Computed values

Crystal, Space group, Theory, Calculated energy band gap [eV]
ScYCS, P63mc, PBEsol, 0.00